Relaxed structures from a DFT study of these cases:
- MoF6 adsorbed on a full inhibitor layer of 3-hexyne (bound by hexyne → C6H9* + ½ H2; 3.3 per nm²) on bare Mo(110)
- the reaction MoF6 → MoF4* + F* + F* at a full inhibitor layer of 3-hexyne (bound by hexyne → C6H9* + ½ H2; 3.3 per nm²) on bare Mo(110)
- the reaction MoF6 → MoF5* + F* at a full inhibitor layer of 3-hexyne (bound by hexyne → C6H9* + ½ H2; 3.3 per nm²) on bare Mo(110)
- the reaction MoF6 → MoF6* (between the inhibitors) at a full inhibitor layer of 3-hexyne (bound by hexyne → C6H9* + ½ H2; 3.3 per nm²) on bare Mo(110)
- MoF6 adsorbed on a full inhibitor layer of 3-hexyne (bound by hexyne → C6H9* + ½ H2; 3.3 per nm²), less one molecule per cell, on bare Mo(110)
- the reaction MoF6 → MoF4* + F* + F* at a full inhibitor layer of 3-hexyne (bound by hexyne → C6H9* + ½ H2; 3.3 per nm²), less one molecule per cell, on bare Mo(110)

They can include metastable forms and reference structures, such as a clean host or a free molecule. Learned potentials proposed many of the starting structures, and made any amorphous part.

A slab (C24F6H36Mo89), relaxed in r2SCAN+rVV10 with the first 44 atoms held:
155
Lattice="12.9631 0 0 -6.1003 11.8623 0 0 0 25" pbc="T T F"
Mo 6.482 0 6
Mo 9.15 0.539 6
Mo 11.819 1.078 6
Mo 1.525 1.618 6
Mo 4.194 2.157 6
Mo 6.863 2.696 6
Mo 9.532 3.235 6
Mo -0.762 3.774 6
Mo 1.906 4.314 6
Mo 4.575 4.853 6
Mo 7.244 5.392 6
Mo -3.05 5.931 6
Mo -0.381 6.47 6
Mo 2.288 7.01 6
Mo 4.957 7.549 6
Mo 7.625 8.088 6
Mo -2.669 8.627 6
Mo 0 9.166 6
Mo 2.669 9.706 6
Mo 5.338 10.245 6
Mo -4.957 10.784 6
Mo -2.288 11.323 6
Mo 0 0 8.223
Mo 2.669 0.539 8.223
Mo 5.338 1.078 8.223
Mo 8.007 1.618 8.223
Mo 10.676 2.157 8.223
Mo 0.381 2.696 8.223
Mo 3.05 3.235 8.223
Mo 5.719 3.774 8.223
Mo 8.388 4.314 8.223
Mo -1.906 4.853 8.223
Mo 0.763 5.392 8.223
Mo 3.431 5.931 8.223
Mo 6.1 6.47 8.223
Mo 8.769 7.01 8.223
Mo -1.525 7.549 8.223
Mo 1.144 8.088 8.223
Mo 3.813 8.627 8.223
Mo 6.482 9.166 8.223
Mo -3.813 9.706 8.223
Mo -1.144 10.245 8.223
Mo 1.525 10.784 8.223
Mo 4.194 11.323 8.223
Mo 9.155 0.543 10.421
Mo 11.83 1.071 10.401
Mo 6.851 2.691 10.422
Mo 1.897 4.327 10.425
Mo 2.274 7.005 10.445
Mo 7.632 8.067 10.438
Mo -2.685 8.663 10.415
Mo 0.028 9.186 10.417
Mo 1.517 1.633 10.463
Mo 4.185 2.139 10.478
Mo 9.521 3.234 10.483
Mo -0.76 3.775 10.472
Mo 4.562 4.842 10.477
Mo 7.232 5.395 10.485
Mo 9.903 5.932 10.508
Mo -0.382 6.463 10.456
Mo 4.954 7.539 10.483
Mo 2.672 9.698 10.46
Mo 5.355 10.246 10.475
Mo -4.942 10.789 10.482
Mo -2.274 11.356 10.472
Mo 0.384 11.851 10.458
Mo -1.496 7.697 12.474
Mo -3.828 9.712 12.52
Mo 7.982 1.521 12.63
Mo 10.714 2.162 12.59
Mo 0.352 2.735 12.599
Mo 5.711 3.732 12.629
Mo 3.453 5.918 12.625
Mo 6.502 9.128 12.625
Mo -1.113 10.225 12.636
Mo 1.524 10.725 12.601
Mo 4.221 11.277 12.591
Mo 0.055 0.045 12.69
Mo 2.67 0.518 12.745
Mo 5.379 1.089 12.685
Mo 2.996 3.178 12.66
Mo 8.385 4.199 12.688
Mo 0.646 5.508 12.687
Mo 6.152 6.42 12.66
Mo 8.851 6.965 12.667
Mo 1.244 8.127 12.65
Mo 3.826 8.611 12.66
Mo -2.001 4.816 12.835
C -0.908 6.324 14.049
C 9.129 2.519 14.113
C 4.009 4.354 14.146
C -2.322 6.594 14.146
C 5.715 10.829 14.131
C 5.047 5.316 14.181
C 4.872 9.696 14.199
C 10.039 3.578 14.343
H 0.473 7.889 14.535
C 0.411 6.744 14.551
F -1.544 10.117 14.729
F 2.888 0.163 14.84
F 5.3 0.739 14.764
C 8.5 1.45 14.858
C 3.424 3.273 14.888
C 6.614 11.55 14.962
H 9.191 0.63 15.058
H 12.385 0.682 15.245
H 1.365 3.86 15.198
H 6.229 6.784 15.213
H -3.806 7.765 15.182
H 4.156 2.583 15.296
H 3.739 8.275 15.343
C -3.087 6.96 15.413
C 5.583 5.92 15.465
C 4.37 9.159 15.53
H -4.961 10.009 15.599
C 2.161 3.31 15.706
H 9.268 6.107 15.729
H 6.75 2.351 15.762
H -0.738 2.587 15.829
C 10.456 3.815 15.793
H 7.213 4.546 15.775
H 2.058 6.181 15.85
H 2.668 10.467 15.81
H 1.819 2.288 15.883
H -1.928 4.733 15.869
C 0.977 6.34 15.902
C 7.595 1.723 16.03
H 4.741 6.343 16.025
C -5.541 10.841 16.012
H 5.228 8.794 16.105
Mo -1.777 11.511 16.141
H 10.758 1.728 16.331
C 6.368 4.954 16.335
H 0.518 5.418 16.258
H -1.536 8.222 16.262
C 3.574 10.168 16.345
H 7.212 0.79 16.439
C 11.285 2.682 16.379
H 9.55 3.955 16.395
H 4.168 11.063 16.546
H -4.852 11.518 16.51
H 0.784 7.118 16.648
C -2.206 7.421 16.571
H 2.324 3.777 16.687
H 5.742 4.121 16.658
H 8.151 2.228 16.832
H 6.765 10.429 16.789
F -0.179 10.839 16.822
H -1.599 6.593 16.941
F 3.918 1.149 17.165
H 6.752 5.459 17.225
H 3.267 9.74 17.301
F -2.777 10.435 17.316
H -1.435 2.885 17.425
H -2.819 7.797 17.39

A slab (C24F6H36Mo89), relaxed in r2SCAN+rVV10 with the first 44 atoms held:
155
Lattice="12.9631 0 0 -6.1003 11.8623 0 0 0 25" pbc="T T F"
Mo 6.482 0 6
Mo 9.15 0.539 6
Mo 11.819 1.078 6
Mo 1.525 1.618 6
Mo 4.194 2.157 6
Mo 6.863 2.696 6
Mo 9.532 3.235 6
Mo -0.762 3.774 6
Mo 1.906 4.314 6
Mo 4.575 4.853 6
Mo 7.244 5.392 6
Mo -3.05 5.931 6
Mo -0.381 6.47 6
Mo 2.288 7.01 6
Mo 4.957 7.549 6
Mo 7.625 8.088 6
Mo -2.669 8.627 6
Mo 0 9.166 6
Mo 2.669 9.706 6
Mo 5.338 10.245 6
Mo -4.957 10.784 6
Mo -2.288 11.323 6
Mo 0 0 8.223
Mo 2.669 0.539 8.223
Mo 5.338 1.078 8.223
Mo 8.007 1.618 8.223
Mo 10.676 2.157 8.223
Mo 0.381 2.696 8.223
Mo 3.05 3.235 8.223
Mo 5.719 3.774 8.223
Mo 8.388 4.314 8.223
Mo -1.906 4.853 8.223
Mo 0.763 5.392 8.223
Mo 3.431 5.931 8.223
Mo 6.1 6.47 8.223
Mo 8.769 7.01 8.223
Mo -1.525 7.549 8.223
Mo 1.144 8.088 8.223
Mo 3.813 8.627 8.223
Mo 6.482 9.166 8.223
Mo -3.813 9.706 8.223
Mo -1.144 10.245 8.223
Mo 1.525 10.784 8.223
Mo 4.194 11.323 8.223
Mo 9.155 0.542 10.421
Mo 11.83 1.07 10.401
Mo 6.851 2.692 10.421
Mo 1.896 4.327 10.425
Mo 2.274 7.005 10.445
Mo 7.633 8.067 10.44
Mo -2.685 8.664 10.417
Mo 0.028 9.185 10.416
Mo 1.516 1.633 10.463
Mo 4.185 2.14 10.478
Mo 9.521 3.234 10.482
Mo -0.76 3.775 10.471
Mo 4.563 4.843 10.476
Mo 7.233 5.396 10.485
Mo 9.903 5.932 10.507
Mo -0.383 6.463 10.456
Mo 4.955 7.54 10.482
Mo 2.671 9.698 10.46
Mo 5.355 10.246 10.476
Mo -4.942 10.788 10.485
Mo -2.275 11.356 10.471
Mo 0.383 11.85 10.458
Mo -1.497 7.696 12.474
Mo -3.825 9.715 12.525
Mo 7.982 1.521 12.628
Mo 10.714 2.16 12.59
Mo 0.352 2.735 12.599
Mo 5.711 3.734 12.629
Mo 3.453 5.919 12.625
Mo 6.502 9.129 12.627
Mo -1.114 10.224 12.633
Mo 1.523 10.725 12.601
Mo 4.22 11.277 12.591
Mo 0.055 0.044 12.693
Mo 2.668 0.521 12.744
Mo 5.378 1.09 12.682
Mo 2.996 3.181 12.658
Mo 8.384 4.198 12.688
Mo 0.644 5.507 12.688
Mo 6.151 6.42 12.66
Mo 8.847 6.967 12.67
Mo 1.243 8.127 12.652
Mo 3.825 8.612 12.66
Mo -2.002 4.813 12.832
C -0.911 6.324 14.047
C 9.127 2.518 14.113
C 4.006 4.357 14.147
C -2.326 6.582 14.14
C 5.714 10.826 14.132
C 5.046 5.316 14.182
C 4.87 9.693 14.2
C 10.039 3.575 14.342
H 0.472 7.886 14.537
C 0.407 6.742 14.554
F -1.554 10.112 14.723
F 2.882 0.17 14.839
F 5.291 0.732 14.759
C 8.494 1.449 14.857
C 3.422 3.276 14.887
C 6.613 11.546 14.964
H 9.183 0.629 15.06
H 1.362 3.859 15.194
H 6.227 6.784 15.216
H -3.852 7.716 15.157
H 12.381 0.676 15.253
H 4.154 2.587 15.296
H 3.737 8.275 15.347
C -3.109 6.934 15.399
C 5.581 5.92 15.467
C 4.369 9.158 15.532
H -4.958 10.006 15.595
C 2.157 3.308 15.702
H 9.269 6.067 15.716
H 6.74 2.352 15.75
H -0.737 2.578 15.82
C 10.46 3.808 15.792
H 7.211 4.545 15.777
H 2.667 10.467 15.813
H 1.816 2.285 15.876
H -1.923 4.726 15.869
H 2.046 6.182 15.863
C 0.965 6.338 15.908
C 7.584 1.724 16.024
H 4.739 6.342 16.027
C -5.542 10.834 16.011
H 5.228 8.794 16.107
Mo -1.788 11.506 16.135
H -1.588 8.236 16.244
H 10.759 1.721 16.327
C 6.366 4.954 16.338
H 0.507 5.414 16.258
C 3.574 10.17 16.346
H 7.198 0.792 16.433
C 11.289 2.674 16.374
H 9.556 3.948 16.398
H 4.169 11.066 16.543
H -4.856 11.509 16.515
C -2.247 7.427 16.557
H 2.316 3.774 16.685
H 5.739 4.121 16.661
H 0.764 7.114 16.654
H 8.134 2.231 16.828
H 6.764 10.414 16.784
F -0.194 10.828 16.823
H -1.629 6.614 16.941
F 3.931 1.147 17.167
H 6.75 5.459 17.227
H 3.271 9.744 17.304
F -2.792 10.443 17.316
H -1.427 2.875 17.419
H -2.873 7.801 17.367

A slab (C24F6H36Mo89), relaxed in r2SCAN+rVV10 with the first 44 atoms held:
155
Lattice="12.9631 0 0 -6.1003 11.8623 0 0 0 25" pbc="T T F"
Mo 6.482 0 6
Mo 9.15 0.539 6
Mo 11.819 1.078 6
Mo 1.525 1.618 6
Mo 4.194 2.157 6
Mo 6.863 2.696 6
Mo 9.532 3.235 6
Mo -0.762 3.774 6
Mo 1.906 4.314 6
Mo 4.575 4.853 6
Mo 7.244 5.392 6
Mo -3.05 5.931 6
Mo -0.381 6.47 6
Mo 2.288 7.01 6
Mo 4.957 7.549 6
Mo 7.625 8.088 6
Mo -2.669 8.627 6
Mo 0 9.166 6
Mo 2.669 9.706 6
Mo 5.338 10.245 6
Mo -4.957 10.784 6
Mo -2.288 11.323 6
Mo 0 0 8.223
Mo 2.669 0.539 8.223
Mo 5.338 1.078 8.223
Mo 8.007 1.618 8.223
Mo 10.676 2.157 8.223
Mo 0.381 2.696 8.223
Mo 3.05 3.235 8.223
Mo 5.719 3.774 8.223
Mo 8.388 4.314 8.223
Mo -1.906 4.853 8.223
Mo 0.763 5.392 8.223
Mo 3.431 5.931 8.223
Mo 6.1 6.47 8.223
Mo 8.769 7.01 8.223
Mo -1.525 7.549 8.223
Mo 1.144 8.088 8.223
Mo 3.813 8.627 8.223
Mo 6.482 9.166 8.223
Mo -3.813 9.706 8.223
Mo -1.144 10.245 8.223
Mo 1.525 10.784 8.223
Mo 4.194 11.323 8.223
Mo 9.158 0.537 10.416
Mo 11.826 1.07 10.404
Mo 6.855 2.685 10.425
Mo 1.896 4.33 10.427
Mo 7.634 8.066 10.439
Mo -2.685 8.665 10.416
Mo 0.025 9.184 10.416
Mo 1.517 1.632 10.468
Mo 4.18 2.14 10.478
Mo 9.523 3.23 10.478
Mo -0.758 3.771 10.468
Mo 4.562 4.842 10.474
Mo 7.234 5.4 10.477
Mo 9.909 5.932 10.492
Mo -0.384 6.465 10.458
Mo 2.274 7.006 10.454
Mo 4.953 7.541 10.481
Mo 2.671 9.7 10.464
Mo 5.358 10.245 10.476
Mo -4.942 10.79 10.484
Mo -2.274 11.357 10.472
Mo 0.384 11.85 10.458
Mo -1.502 7.707 12.475
Mo -3.825 9.723 12.521
Mo 7.973 1.537 12.644
Mo 10.69 2.149 12.603
Mo 0.351 2.73 12.596
Mo 5.707 3.75 12.614
Mo 3.458 5.925 12.643
Mo 6.494 9.126 12.621
Mo 1.524 10.73 12.595
Mo 4.219 11.278 12.605
Mo 0.059 0.039 12.696
Mo 5.371 1.1 12.67
Mo 2.995 3.188 12.66
Mo 8.378 4.222 12.657
Mo 0.64 5.508 12.697
Mo 6.134 6.423 12.654
Mo 8.828 6.979 12.682
Mo 1.24 8.126 12.658
Mo 3.82 8.617 12.662
Mo -1.114 10.228 12.652
Mo 2.667 0.52 12.755
Mo -1.995 4.808 12.795
C -0.938 6.334 14.034
C 9.099 2.572 14.122
C -2.362 6.536 14.093
C 5.725 10.817 14.137
C 4.008 4.369 14.158
C 5.085 5.287 14.212
C 4.877 9.687 14.201
C 10.049 3.599 14.324
C 0.367 6.73 14.574
H 0.467 7.871 14.553
F 5.311 0.846 14.747
F -1.43 10.221 14.76
F 2.92 0.212 14.868
C 8.295 1.68 14.915
C 3.415 3.285 14.886
H 8.838 7.455 14.945
C 6.66 11.497 14.964
H 1.355 3.882 15.169
H 12.462 0.628 15.285
H 8.811 0.783 15.254
H 4.142 2.603 15.31
C -3.249 6.842 15.281
H 3.739 8.269 15.342
H 6.159 6.742 15.371
H 6.611 2.92 15.494
C 5.728 5.738 15.519
C 4.376 9.148 15.53
H -4.928 9.912 15.518
H -0.708 2.554 15.709
C 2.141 3.325 15.686
H 6.587 5.086 15.713
H 9.269 5.92 15.659
C 10.51 3.812 15.767
H -1.858 4.72 15.846
H 2.692 10.479 15.796
H 1.792 2.304 15.856
C 7.356 2.261 15.945
H 1.93 6.186 15.976
C 0.847 6.32 15.954
H -2.009 8.455 16.023
C -5.487 10.738 15.973
H 5.231 8.774 16.107
H 10.786 1.707 16.224
Mo -1.713 11.63 16.15
C 11.335 2.648 16.293
H 0.389 5.38 16.262
C 3.59 10.171 16.339
H 9.631 3.946 16.405
C -2.549 7.593 16.405
H 6.835 1.478 16.489
H 4.196 11.06 16.534
H -4.777 11.383 16.482
H 3.928 6.363 16.563
H 7.911 2.849 16.688
H 2.29 3.79 16.671
C 4.808 5.741 16.732
H 0.583 7.081 16.695
H 6.827 10.308 16.747
F -0.062 11.081 16.814
H -1.83 6.931 16.893
H 4.47 4.729 16.959
F 3.977 1.259 17.201
H -3.259 7.943 17.154
H -1.349 2.808 17.337
H 3.273 9.754 17.297
F -2.687 10.564 17.348
H 5.332 6.128 17.608

A slab (C24F6H36Mo89, net moment 2 μB), relaxed in r2SCAN+rVV10 with the first 44 atoms held:
155
Lattice="12.9631 0 0 -6.1003 11.8623 0 0 0 25" pbc="T T F"
Mo 6.482 0 6
Mo 9.15 0.539 6
Mo 11.819 1.078 6
Mo 1.525 1.618 6
Mo 4.194 2.157 6
Mo 6.863 2.696 6
Mo 9.532 3.235 6
Mo -0.762 3.774 6
Mo 1.906 4.314 6
Mo 4.575 4.853 6
Mo 7.244 5.392 6
Mo -3.05 5.931 6
Mo -0.381 6.47 6
Mo 2.288 7.01 6
Mo 4.957 7.549 6
Mo 7.625 8.088 6
Mo -2.669 8.627 6
Mo 0 9.166 6
Mo 2.669 9.706 6
Mo 5.338 10.245 6
Mo -4.957 10.784 6
Mo -2.288 11.323 6
Mo 0 0 8.223
Mo 2.669 0.539 8.223
Mo 5.338 1.078 8.223
Mo 8.007 1.618 8.223
Mo 10.676 2.157 8.223
Mo 0.381 2.696 8.223
Mo 3.05 3.235 8.223
Mo 5.719 3.774 8.223
Mo 8.388 4.314 8.223
Mo -1.906 4.853 8.223
Mo 0.763 5.392 8.223
Mo 3.431 5.931 8.223
Mo 6.1 6.47 8.223
Mo 8.769 7.01 8.223
Mo -1.525 7.549 8.223
Mo 1.144 8.088 8.223
Mo 3.813 8.627 8.223
Mo 6.482 9.166 8.223
Mo -3.813 9.706 8.223
Mo -1.144 10.245 8.223
Mo 1.525 10.784 8.223
Mo 4.194 11.323 8.223
Mo 9.152 0.54 10.418
Mo 11.827 1.071 10.401
Mo 6.851 2.695 10.412
Mo 1.895 4.328 10.422
Mo 2.277 7.004 10.447
Mo 7.64 8.077 10.449
Mo -2.689 8.66 10.421
Mo 0.029 9.188 10.422
Mo 0.386 11.853 10.45
Mo 1.514 1.634 10.459
Mo 4.187 2.144 10.466
Mo 9.52 3.232 10.482
Mo -0.764 3.774 10.472
Mo 4.563 4.846 10.476
Mo 7.233 5.397 10.485
Mo 9.904 5.929 10.508
Mo -0.382 6.463 10.457
Mo 4.958 7.542 10.486
Mo 2.671 9.697 10.461
Mo 5.357 10.246 10.475
Mo -4.943 10.79 10.489
Mo -2.282 11.35 10.476
Mo -1.484 7.676 12.465
Mo 7.971 1.516 12.616
Mo 10.702 2.158 12.593
Mo 0.343 2.74 12.592
Mo 5.707 3.724 12.62
Mo 3.457 5.915 12.629
Mo 6.531 9.136 12.634
Mo -3.806 9.685 12.584
Mo -1.114 10.236 12.597
Mo 1.506 10.718 12.609
Mo 4.216 11.278 12.584
Mo 0.043 0.052 12.68
Mo 2.645 0.555 12.716
Mo 5.376 1.093 12.67
Mo 2.99 3.192 12.656
Mo 8.381 4.194 12.685
Mo 0.651 5.502 12.689
Mo 6.156 6.421 12.663
Mo 8.858 6.954 12.673
Mo 1.245 8.123 12.653
Mo 3.829 8.611 12.656
Mo -2.005 4.798 12.841
C -0.908 6.312 14.046
C 9.098 2.508 14.113
C 4.033 4.334 14.147
C -2.323 6.573 14.139
C 5.686 10.847 14.133
C 5.057 5.308 14.179
C 4.872 9.692 14.19
C 10.014 3.561 14.347
H 0.46 7.885 14.536
F -2.278 9.878 14.461
C 0.407 6.74 14.552
F 5.239 0.668 14.682
F 2.78 0.289 14.83
C 8.474 1.419 14.841
C 3.437 3.255 14.885
H 9.182 0.615 15.048
C 6.568 11.575 14.966
H 12.359 0.727 15.197
H 1.395 3.87 15.242
H 6.268 6.757 15.205
H -3.795 7.768 15.171
H 4.157 2.534 15.267
H 3.746 8.251 15.316
C -3.092 6.949 15.402
C 5.612 5.901 15.46
C 4.365 9.142 15.514
H 6.69 2.28 15.723
C 2.198 3.319 15.736
H 7.222 4.497 15.746
H 9.249 6.103 15.708
H -5.026 10.047 15.662
C 10.418 3.8 15.801
H 2.641 10.422 15.79
H 1.849 2.304 15.936
H -0.755 2.602 15.857
H -1.979 4.724 15.883
H 2.053 6.192 15.857
C 0.971 6.344 15.906
C 7.529 1.644 15.991
H 4.782 6.334 16.029
C 7.354 10.89 16.043
Mo -1.92 11.321 15.995
H 5.224 8.783 16.093
F -0.281 10.414 16.119
H 7.128 0.694 16.343
H 10.748 1.715 16.334
C 6.392 4.919 16.318
H 0.518 5.42 16.262
H -1.527 8.185 16.263
C 3.549 10.136 16.328
C 11.258 2.678 16.393
H 9.506 3.926 16.397
H 4.128 11.039 16.537
H -4.928 11.576 16.54
H 5.755 4.096 16.647
H 0.769 7.123 16.647
C -2.209 7.391 16.565
H 2.394 3.8 16.705
H 8.056 2.112 16.834
H 6.682 10.497 16.818
H -1.615 6.553 16.933
H 6.796 5.415 17.204
F -2.944 10.305 17.212
F 4.252 0.857 17.258
H 3.246 9.698 17.281
H -1.481 2.88 17.442
H -2.821 7.772 17.381

A slab (C24F6H36Mo89, net moment 1.2 μB), relaxed in r2SCAN+rVV10 with the first 44 atoms held:
155
Lattice="12.9631 0 0 -6.1003 11.8623 0 0 0 25" pbc="T T F"
Mo 6.482 0 6
Mo 9.15 0.539 6
Mo 11.819 1.078 6
Mo 1.525 1.618 6
Mo 4.194 2.157 6
Mo 6.863 2.696 6
Mo 9.532 3.235 6
Mo -0.762 3.774 6
Mo 1.906 4.314 6
Mo 4.575 4.853 6
Mo 7.244 5.392 6
Mo -3.05 5.931 6
Mo -0.381 6.47 6
Mo 2.288 7.01 6
Mo 4.957 7.549 6
Mo 7.625 8.088 6
Mo -2.669 8.627 6
Mo 0 9.166 6
Mo 2.669 9.706 6
Mo 5.338 10.245 6
Mo -4.957 10.784 6
Mo -2.288 11.323 6
Mo 0 0 8.223
Mo 2.669 0.539 8.223
Mo 5.338 1.078 8.223
Mo 8.007 1.618 8.223
Mo 10.676 2.157 8.223
Mo 0.381 2.696 8.223
Mo 3.05 3.235 8.223
Mo 5.719 3.774 8.223
Mo 8.388 4.314 8.223
Mo -1.906 4.853 8.223
Mo 0.763 5.392 8.223
Mo 3.431 5.931 8.223
Mo 6.1 6.47 8.223
Mo 8.769 7.01 8.223
Mo -1.525 7.549 8.223
Mo 1.144 8.088 8.223
Mo 3.813 8.627 8.223
Mo 6.482 9.166 8.223
Mo -3.813 9.706 8.223
Mo -1.144 10.245 8.223
Mo 1.525 10.784 8.223
Mo 4.194 11.323 8.223
Mo 9.125 0.519 10.437
Mo 11.812 1.065 10.398
Mo 6.843 2.695 10.422
Mo 1.892 4.33 10.421
Mo 2.287 6.998 10.449
Mo -2.669 8.653 10.42
Mo 0.064 9.175 10.424
Mo 2.688 9.706 10.439
Mo -2.293 11.348 10.425
Mo 0.376 11.86 10.444
Mo 1.504 1.644 10.458
Mo 4.179 2.142 10.48
Mo 9.512 3.229 10.476
Mo -0.767 3.777 10.469
Mo 4.566 4.846 10.479
Mo 7.24 5.397 10.481
Mo -3.051 5.937 10.513
Mo -0.386 6.461 10.475
Mo 4.966 7.54 10.478
Mo 7.648 8.083 10.456
Mo 5.357 10.241 10.476
Mo -4.95 10.808 10.478
Mo -1.515 7.683 12.539
Mo -1.072 10.239 12.542
Mo 7.937 1.518 12.629
Mo 10.688 2.14 12.577
Mo 0.339 2.721 12.561
Mo 5.712 3.744 12.625
Mo 3.471 5.925 12.635
Mo 1.291 8.092 12.564
Mo 3.856 8.599 12.644
Mo 6.499 9.134 12.636
Mo -3.815 9.726 12.619
Mo 4.206 11.265 12.606
Mo 0.004 0.025 12.653
Mo 2.625 0.584 12.709
Mo 5.303 1.063 12.72
Mo 2.987 3.242 12.664
Mo 8.372 4.199 12.681
Mo 0.656 5.509 12.721
Mo 6.153 6.433 12.661
Mo 8.846 6.961 12.67
Mo -1.996 4.786 12.812
Mo 1.563 10.761 12.796
C 9.085 2.536 14.103
C 4.084 4.346 14.148
C -0.935 6.291 14.054
C -2.369 6.477 14.132
C 5.077 5.346 14.193
C 4.836 9.709 14.223
C 5.663 10.864 14.194
C 10.054 3.544 14.324
H 0.447 7.882 14.478
F -1.062 9.387 14.529
C 0.37 6.757 14.567
F -3.662 9.616 14.724
F 1.351 10.444 14.678
Mo -2.246 11.079 14.664
F 2.477 0.667 14.842
F 5.159 0.804 14.807
C 8.472 1.445 14.828
C 3.409 3.329 14.896
H 9.167 0.626 15.019
H -0.156 0.655 15.025
H 8.844 7.374 15.018
C 6.612 11.429 15.038
H 4.051 2.531 15.257
H 1.447 4.145 15.266
C -3.263 6.735 15.329
H 6.266 6.778 15.266
H 3.558 8.406 15.371
C 5.602 5.923 15.494
H -0.619 2.561 15.62
H 9.243 5.793 15.639
C 4.334 9.167 15.557
H 6.721 2.338 15.73
C 2.212 3.557 15.775
C 10.526 3.702 15.771
H 7.2 4.51 15.81
H -1.892 4.637 15.894
C 7.519 1.643 15.973
H 4.756 6.35 16.044
H 1.926 6.434 16.045
C 0.836 6.483 15.988
H 5.165 8.632 16.027
H 10.942 1.592 16.098
H 1.784 2.594 16.055
H 7.288 9.66 16.067
C 11.428 2.562 16.218
H 2.849 10.628 16.152
C 7.243 10.74 16.206
H 7.063 0.694 16.252
H -2.087 8.324 16.257
H 9.647 3.748 16.425
C 6.353 4.927 16.36
H 0.435 5.543 16.365
H -4.716 11.104 16.412
C -2.596 7.403 16.528
C 3.781 10.21 16.524
F -2.145 10.932 16.591
H 2.481 4.087 16.699
H 5.704 4.1 16.654
H 0.497 7.285 16.65
H 4.495 11.02 16.679
H 8.057 2.03 16.849
H -1.869 6.719 16.971
H 6.639 10.94 17.101
H -1.252 2.679 17.266
H 6.73 5.407 17.266
H -3.344 7.642 17.286
H 3.581 9.748 17.493

A slab (C24F6H36Mo89), relaxed in r2SCAN+rVV10 with the first 44 atoms held:
155
Lattice="12.9631 0 0 -6.1003 11.8623 0 0 0 25" pbc="T T F"
Mo 6.482 0 6
Mo 9.15 0.539 6
Mo 11.819 1.078 6
Mo 1.525 1.618 6
Mo 4.194 2.157 6
Mo 6.863 2.696 6
Mo 9.532 3.235 6
Mo -0.762 3.774 6
Mo 1.906 4.314 6
Mo 4.575 4.853 6
Mo 7.244 5.392 6
Mo -3.05 5.931 6
Mo -0.381 6.47 6
Mo 2.288 7.01 6
Mo 4.957 7.549 6
Mo 7.625 8.088 6
Mo -2.669 8.627 6
Mo 0 9.166 6
Mo 2.669 9.706 6
Mo 5.338 10.245 6
Mo -4.957 10.784 6
Mo -2.288 11.323 6
Mo 0 0 8.223
Mo 2.669 0.539 8.223
Mo 5.338 1.078 8.223
Mo 8.007 1.618 8.223
Mo 10.676 2.157 8.223
Mo 0.381 2.696 8.223
Mo 3.05 3.235 8.223
Mo 5.719 3.774 8.223
Mo 8.388 4.314 8.223
Mo -1.906 4.853 8.223
Mo 0.763 5.392 8.223
Mo 3.431 5.931 8.223
Mo 6.1 6.47 8.223
Mo 8.769 7.01 8.223
Mo -1.525 7.549 8.223
Mo 1.144 8.088 8.223
Mo 3.813 8.627 8.223
Mo 6.482 9.166 8.223
Mo -3.813 9.706 8.223
Mo -1.144 10.245 8.223
Mo 1.525 10.784 8.223
Mo 4.194 11.323 8.223
Mo 9.14 0.537 10.424
Mo 11.831 1.067 10.39
Mo 1.898 4.331 10.434
Mo 2.271 7.004 10.441
Mo 7.637 8.066 10.437
Mo -2.68 8.642 10.42
Mo 0.039 9.18 10.423
Mo 6.486 0.003 10.452
Mo 1.517 1.632 10.466
Mo 4.195 2.157 10.479
Mo 6.843 2.689 10.455
Mo 9.512 3.231 10.467
Mo -0.755 3.776 10.467
Mo 4.564 4.84 10.481
Mo 7.233 5.397 10.493
Mo 9.909 5.928 10.492
Mo -0.378 6.466 10.473
Mo 4.953 7.541 10.48
Mo 2.667 9.705 10.462
Mo 5.36 10.246 10.459
Mo -4.947 10.777 10.48
Mo -2.28 11.363 10.468
Mo -1.514 7.678 12.501
Mo 7.995 1.518 12.633
Mo 10.729 2.153 12.567
Mo 0.37 2.704 12.583
Mo 3.009 3.179 12.647
Mo 3.436 5.931 12.616
Mo 3.87 8.6 12.614
Mo 6.515 9.133 12.63
Mo -3.873 9.696 12.574
Mo -1.062 10.239 12.555
Mo 4.231 11.266 12.583
Mo 0.032 0.05 12.657
Mo 2.714 0.523 12.675
Mo 5.728 3.782 12.669
Mo 8.376 4.186 12.693
Mo 0.618 5.565 12.716
Mo 6.131 6.406 12.656
Mo 8.831 6.982 12.688
Mo 1.25 8.099 12.679
Mo 1.578 10.767 12.683
Mo 5.31 1.072 12.79
Mo -2.014 4.788 12.787
C 9.219 2.454 14.119
C -1.026 6.257 14.065
C -2.442 6.527 14.091
C 5.693 10.86 14.14
C 3.898 4.463 14.174
C 5.005 5.355 14.204
C 4.873 9.704 14.196
C 10.08 3.557 14.329
F 1.603 9.442 14.32
F -3.389 10.853 14.359
C 0.244 6.749 14.631
F -1.242 9.562 14.61
H 0.206 7.853 14.673
H 8.563 7.097 14.847
C 8.596 1.441 14.916
F 5.543 1.568 14.853
C 3.333 3.4 14.921
Mo -1.41 11.558 14.864
H 9.182 0.526 14.99
H 1.206 3.852 14.962
C 6.633 11.508 14.971
H 12.527 0.684 15.204
C -3.389 6.781 15.241
H 6.103 6.847 15.294
H 4.044 2.749 15.413
H 3.712 8.344 15.4
C 1.972 3.324 15.549
C 5.498 5.951 15.511
C 4.405 9.183 15.549
H 1.688 2.275 15.659
H -0.645 2.574 15.734
H 9.347 5.833 15.729
H 7.675 9.76 15.684
C 10.536 3.774 15.774
H 7.199 4.669 15.789
F 0.198 11.201 15.759
F 3.436 0.635 15.945
H -1.86 4.7 15.859
H -2.98 8.824 15.859
H 1.873 6.196 15.966
C 0.784 6.29 15.979
H 2.786 10.548 16.025
C 7.388 10.756 16.031
H 7.25 2.646 16.096
H 4.629 6.312 16.074
H 5.279 8.763 16.061
H 10.879 1.679 16.243
C 7.899 1.785 16.201
C 11.393 2.639 16.31
C 6.317 4.988 16.35
H 0.367 5.326 16.265
C -2.973 7.82 16.274
H -4.674 11.283 16.338
H 9.646 3.878 16.406
C 3.74 10.226 16.441
H 7.307 0.954 16.569
H 1.968 3.773 16.551
H 5.737 4.098 16.601
H -1.965 7.612 16.639
H 4.385 11.099 16.571
H 0.521 7.015 16.756
H 6.751 10.632 16.917
H 8.655 2.016 16.965
H -3.66 7.793 17.123
H 6.646 5.458 17.28
H -1.305 2.815 17.355
H 3.544 9.802 17.429
